{"formula": "BaIrAl₂", "sg": "No. 160", "xc": "r2SCAN", "minimum iridium–aluminum bond distance d_min [Å]": 2.53, "minimum barium–iridium bond distance d_min [Å]": 3.25}
{"formula": "Ca₂YbCu₂O₄Cl₂", "sg": "No. 139", "xc": "r²SCAN+U", "minimum copper–oxygen bond distance d_min [Å]": 1.95, "minimum ytterbium–oxygen bond distance d_min [Å]": 2.46, "minimum calcium–oxygen bond distance d_min [Å]": 2.52, "minimum copper–chlorine bond distance d_min [Å]": 2.79}
{"formula": "Cs₂GeSe₂S", "sg": "No. 12", "xc": "r²SCAN+rVV10", "minimum germanium–selenium bond distance d_min [Å]": 2.29, "minimum germanium–sulfur bond distance d_min [Å]": 2.31, "minimum cesium–selenium bond distance d_min [Å]": 3.50}
{"formula": "Ba₂MgGa₂", "sg": "No. 12", "xc": "r2SCAN", "distance between nearest gallium atoms [Å]": 2.46, "minimum magnesium–gallium bond distance d_min [Å]": 2.87, "minimum barium–magnesium bond distance d_min [Å]": 3.41, "minimum barium–gallium bond distance d_min [Å]": 3.47}
{"formula": "K₂ZrH₆", "sg": "No. 40", "xc": "r2SCAN", "minimum zirconium–hydrogen bond distance d_min [Å]": 1.94, "distance between nearest hydrogen atoms [Å]": 2.12, "minimum potassium–hydrogen bond distance d_min [Å]": 2.60}
{"formula": "Al₂Po₃", "sg": "No. 44", "xc": "r²SCAN+rVV10", "minimum aluminum–polonium bond distance d_min [Å]": 2.65}
{"formula": "Ca₂Cr(PO₄)₂·2H₂O", "sg": "No. 2", "xc": "r²SCAN+U", "minimum hydrogen–oxygen bond distance d_min [Å]": 0.99, "minimum phosphorus–oxygen bond distance d_min [Å]": 1.52, "minimum chromium–oxygen bond distance d_min [Å]": 2.02, "minimum calcium–oxygen bond distance d_min [Å]": 2.35}
{"formula": "LaNi₂Ge₂", "sg": "No. 129", "xc": "r2SCAN", "minimum nickel–germanium bond distance d_min [Å]": 2.41, "minimum lanthanum–nickel bond distance d_min [Å]": 3.20}
{"formula": "La₄NiGa₃", "sg": "No. 25", "xc": "r2SCAN", "minimum nickel–gallium bond distance d_min [Å]": 2.47, "distance between nearest gallium atoms [Å]": 2.62, "minimum lanthanum–nickel bond distance d_min [Å]": 2.86, "minimum lanthanum–gallium bond distance d_min [Å]": 3.05}
{"formula": "Rb2MgNp2Se6", "sg": "C2/m", "xc": "r²SCAN+rVV10", "minimum magnesium–selenium bond distance d_min [Å]": 2.80, "minimum neptunium–selenium bond distance d_min [Å]": 2.83, "minimum rubidium–selenium bond distance d_min [Å]": 3.42}
{"formula": "LaCmV2O8", "sg": "I-4m2", "xc": "r2SCAN", "minimum vanadium–oxygen bond distance d_min [Å]": 1.71, "closest curium–oxygen separation [Å]": 2.42, "minimum lanthanum–oxygen bond distance d_min [Å]": 2.44}
{"formula": "Cr₃IrB₃", "sg": "No. 63", "xc": "r2SCAN", "distance between nearest boron atoms [Å]": 1.74, "minimum chromium–boron bond distance d_min [Å]": 2.15, "minimum iridium–boron bond distance d_min [Å]": 2.15}